DFT results

| compound | space group | experimental value | theory | result |
|---|---|---|---|---|
| beta-SnS | Cmcm | SnS (Pnma): electron mass = 0.45 m_e (density-of-states, approximate); SnS (orthorhombic, Pnma): hole mass = 0.95 m_e (density-of-states) | r²SCAN | DOS effective mass of electrons mde 0.39 m_e; lightest principal electron mass 0.08 m_e; effective electron mass mn* in the direction of largest mass 1.00 m_e; energy separation to the next conduction band at the CBM 3.35 eV; valence-band DOS effective mass 0.28 m_e; minimum eigenvalue of the hole effective-mass tensor 0.06 m_e |
| TlGeSbO6 | P312 | - | r²SCAN | DOS effective mass of electrons mde 0.18 m_e; lightest principal electron mass 0.18 m_e; effective electron mass mn* in the direction of largest mass 0.19 m_e; valence-band DOS effective mass 14.15 m_e; minimum eigenvalue of the hole effective-mass tensor 1.65 m_e; mh* along the heaviest direction 16.22 m_e |
| BiTe2Br4 | P-1 | - | r2SCAN+rVV10 | DOS effective mass of electrons mde 2.58 m_e; lightest principal electron mass 1.13 m_e; effective electron mass mn* in the direction of largest mass 21.12 m_e; energy separation to the next conduction band at the CBM 1.13 eV; valence-band DOS effective mass 6.84 m_e; minimum eigenvalue of the hole effective-mass tensor 2.53 m_e |
| rhombohedral Ag2 Br1 Cl1 | No. 166 | - | r²SCAN | DOS effective mass of electrons mde 0.25 m_e; lightest principal electron mass 0.25 m_e; effective electron mass mn* in the direction of largest mass 0.25 m_e; energy separation to the next conduction band at the CBM 3.07 eV; valence-band DOS effective mass 3.30 m_e; minimum eigenvalue of the hole effective-mass tensor 0.65 m_e |
| monoclinic Bi1 O4 Ta1 | No. 13 | - | r²SCAN | DOS effective mass of electrons mde 3.93 m_e; lightest principal electron mass 1.63 m_e; effective electron mass mn* in the direction of largest mass 2.28 m_e; energy separation to the next conduction band at the CBM 0.75 eV; valence-band DOS effective mass 1.04 m_e; minimum eigenvalue of the hole effective-mass tensor 0.56 m_e |
| tetragonal Ag1 La1 O2 | No. 141 | - | r²SCAN | DOS effective mass of electrons mde 0.36 m_e; lightest principal electron mass 0.36 m_e; effective electron mass mn* in the direction of largest mass 0.38 m_e; energy separation to the next conduction band at the CBM 3.18 eV; valence-band DOS effective mass 6.61 m_e; minimum eigenvalue of the hole effective-mass tensor 1.65 m_e |
| orthorhombic Hg1 S3 Zn2 | No. 44 | - | r2SCAN+rVV10 | DOS effective mass of electrons mde 0.15 m_e; lightest principal electron mass 0.15 m_e; effective electron mass mn* in the direction of largest mass 0.17 m_e; energy separation to the next conduction band at the CBM 2.77 eV; valence-band DOS effective mass 1.03 m_e; minimum eigenvalue of the hole effective-mass tensor 0.31 m_e |
| rhombohedral Cr1 In1 O3 | No. 161 | - | r2SCAN+U+rVV10 | DOS effective mass of electrons mde 0.25 m_e; minimum energy separation to the next conduction band for states near the CBM 0.46 eV; lightest principal electron mass 0.38 m_e; effective electron mass mn* in the direction of largest mass 0.42 m_e; energy separation to the next conduction band at the CBM 0.57 eV; valence-band DOS effective mass 5.50 m_e |
| rhombohedral Li8 O6 Sn1 | No. 148 | - | r²SCAN | DOS effective mass of electrons mde 0.63 m_e; lightest principal electron mass 0.58 m_e; effective electron mass mn* in the direction of largest mass 0.68 m_e; energy separation to the next conduction band at the CBM 3.78 eV; valence-band DOS effective mass 11.12 m_e; minimum eigenvalue of the hole effective-mass tensor 2.45 m_e |
| monoclinic Cd2 O6 Te1 Zn1 | No. 14 | - | r²SCAN | DOS effective mass of electrons mde 0.23 m_e; lightest principal electron mass 0.23 m_e; effective electron mass mn* in the direction of largest mass 0.23 m_e; energy separation to the next conduction band at the CBM 3.05 eV; valence-band DOS effective mass 6.53 m_e; minimum eigenvalue of the hole effective-mass tensor 2.59 m_e |
| monoclinic Ba2 Bi1 S4 Tl1 | No. 8 | - | r2SCAN+rVV10 | DOS effective mass of electrons mde 0.41 m_e; lightest principal electron mass 0.22 m_e; effective electron mass mn* in the direction of largest mass 1.51 m_e; energy separation to the next conduction band at the CBM 0.57 eV; valence-band DOS effective mass 0.33 m_e; minimum eigenvalue of the hole effective-mass tensor 0.30 m_e |
| monoclinic Bi1 Br3 | No. 14 | - | r2SCAN+D4 | DOS effective mass of electrons mde 0.87 m_e; minimum energy separation to the next conduction band for states near the CBM 0.42 eV; lightest principal electron mass 0.44 m_e; effective electron mass mn* in the direction of largest mass 2.62 m_e; energy separation to the next conduction band at the CBM 0.54 eV; valence-band DOS effective mass 5.17 m_e |
| tetragonal Br2 Cd3 Te2 | No. 115 | - | r2SCAN+rVV10 | DOS effective mass of electrons mde 0.15 m_e; lightest principal electron mass 0.15 m_e; effective electron mass mn* in the direction of largest mass 0.17 m_e; energy separation to the next conduction band at the CBM 2.06 eV; valence-band DOS effective mass 2.39 m_e; minimum eigenvalue of the hole effective-mass tensor 0.55 m_e |
| tetragonal Ga1 I5 Pb1 | No. 85 | - | r2SCAN+rVV10 | DOS effective mass of electrons mde 2.81 m_e; lightest principal electron mass 0.29 m_e; effective electron mass mn* in the direction of largest mass 2.90 m_e; energy separation to the next conduction band at the CBM 0.02 eV; valence-band DOS effective mass 2.16 m_e; minimum eigenvalue of the hole effective-mass tensor 0.16 m_e |
| orthorhombic Be1 O3 Sr2 | No. 64 | - | r²SCAN | DOS effective mass of electrons mde 0.72 m_e; lightest principal electron mass 0.45 m_e; effective electron mass mn* in the direction of largest mass 1.42 m_e; energy separation to the next conduction band at the CBM 0.31 eV; valence-band DOS effective mass 2.71 m_e; minimum eigenvalue of the hole effective-mass tensor 1.04 m_e |
| double perovskite Cs2NaScCl6 | No. 225 | - | r2SCAN+rVV10 | DOS effective mass of electrons mde 13.96 m_e; lightest principal electron mass 4.09 m_e; effective electron mass mn* in the direction of largest mass 4.09 m_e; energy separation to the next conduction band at the CBM 0.30 eV; valence-band DOS effective mass 8.52 m_e; minimum eigenvalue of the hole effective-mass tensor 2.33 m_e |